DFT results

- the aqueous cleavage of the In-N bond of [In(OH)3-NH2]⁻ (a cluster model of InN in an alkali) by OH⁻, 3 further explicit waters, etchant at 1 mol/L, hydrolysis: ωB97M-V/SMD//B3LYP-D4 (remark: this method missed its lab check; continuum solvation is poor at so high a charge; the metal has fewer neighbors than in many solids, so may react far more easily than its film; the metal may hold too few waters; ωB97M-V's barriers on metals are below measured ones) ΔE‡_elec(gas) contribution to ΔG‡ (25 °C) 18.1 kJ/mol, implicit-solvent correction to the activation free energy at 25 °C 6.2 kJ/mol, zero-point component ΔE_ZPE of the Gibbs activation energy at 25 °C -1.5 kJ/mol, thermal enthalpy contribution to the Gibbs free energy of activation at 25 °C -0.3 kJ/mol, entropic component of the activation free energy (−TΔS, 25 °C) -0.3 kJ/mol